Simulation summary

Task: estimate the DFT-r2SCAN result for Au3TiTa3O11 [R-3c].
Answer: formation energy -2.27 eV per atom